Calculated properties

We ran r²SCAN on double perovskite HoBa2SbO6 (-4.5% biaxial strain in the (001) plane) (remark: not the ground state) and found that its net moment is 0.40 μB/atom.

We ran BLYP+U on NaGdSe2 (R-3m) and found that its net moment is 1.75 μB/atom.

We ran SOGGA on tetragonal Fe2B (at 8 GPa) and found that its net moment is 1.00 μB/atom. Experimentally, Fe2B (I4/mcm) at ambient pressure has a saturation moment per atom of 1.27 μB (0 K, absolute saturation).

We ran HSE12 on Ni (Pm-3n) and found that its net moment is 1.00 μB/atom. Measurements on Ni (Fm-3m) find a saturation moment per atom of 0.616 μB (extrapolated to 0 K).

We ran PBEsol0 on NiCrF6 (R-3) (on the lattice of NiMoF6) and found that its net moment is 0.00 μB/atom.

We ran r²SCAN+rVV10 on intermetallic FeCo2Pb (Fm-3m) and found that its net moment is 1.50 μB/atom.

When CsCl-type AlFe is calculated with r²SCAN, the net moment is 0.39 μB/atom.

We ran HISS on intermetallic Sc6Co2Ni3Pt (I4mm) and found that its net moment is 0.21 μB/atom.

When intermetallic Nb2MoCo (P4/mmm) (+2.4% uniaxial strain along [001]) is calculated with r²SCAN, the net moment is 0.34 μB/atom.

When RbReCl6 (R-3) is calculated with PBEsol, the net moment is 0.25 μB/atom.

When intermetallic Gd3YIr6Ga2 (R3m) is calculated with PBEsol, the net moment is 1.75 μB/atom.

When the zirconium tungsten cobalt silicide ZrWCoSi2 (I-4m2) (-1.5% biaxial strain in the (110) plane) is calculated with PBEsol, the net moment is 0.20 μB/atom.

We ran r²SCAN on Cu2ScGdO2Te2 (P4mm) and found that its net moment is 0.88 μB/atom.

We ran LDA+U on the europium molybdenum cobalt phosphide EuMoCoP2 (I-4m2) and found that its net moment is 1.41 μB/atom.

When the manganese indium gallium carbide Mn6InGaC2 (Fm-3m) is calculated with HSE06, the net moment is 2.38 μB/atom.

When the zinc nickel oxide Zn5NiO6 (C2/m) (+3% shear strain between [100] and [010]) is calculated with HSE06, the net moment is 0.17 μB/atom.

When intermetallic MnPtNi2 (P4/mmm) is calculated with HSE06, the net moment is 1.55 μB/atom.

We ran PBEsol on L21 GaMnFe2 (remark: not the ground state) and found that its net moment is 0.51 μB/atom.

When Mn2Sr2OTe2F2 (I4/mmm) is calculated with HISS, the net moment is 0.00 μB/atom.

When RhNiCu2 (Pmm2) is calculated with r²SCAN, the net moment is 0.37 μB/atom.

When the iron nitride Fe3N2 (I4/mmm) (-0.75% uniaxial strain along [100]) is calculated with r²SCAN (remark: not the ground state), the net moment is 0.00 μB/atom.

We ran SOGGA on intermetallic Co3Al (I4/mmm) and found that its net moment is 0.99 μB/atom.

When CrK2OCl5 (Cm) is calculated with revM11, the net moment is 0.11 μB/atom.

We ran HSE06 on Ba3Mn2S6 (I4/mmm) and found that its net moment is 0.75 μB/atom.

We ran r²SCAN on the calcium manganese phosphide CaMn2P2 (P-3m1) (+1.5% uniaxial strain along [0001]) and found that its net moment is 1.23 μB/atom.

When 1T-CrSe2 is calculated with PBEsol, the net moment is 0.74 μB/atom.

We ran TM on intermetallic CaFe2Al3 (P4/mmm) and found that its net moment is 0.58 μB/atom.

When the iron silicide Fe2Si (P-3m1) (-0.5% biaxial strain in the (0001) plane) is calculated with WC, the net moment is 0.67 μB/atom.

We ran v2-sregTM on Gd3RbNa2S6 (C2/m) and found that its net moment is 1.75 μB/atom.

When the scandium iron oxide ScFeO3 (Amm2) is calculated with PBEsol+SOC (remark: not the ground state), the net moment is 0.84 μB/atom.

When the copper tin fluoride CuSnF6 (P-1) is calculated with vdW-DF-cx, the net moment is 0.12 μB/atom.

When the barium manganese antimonide BaMn2Sb2 (I4/mmm) is calculated with HSE06 (remark: not the ground state; doubtful: it relaxed to a cell whose proportions differ from the given one's by over 8%), the net moment is 1.98 μB/atom.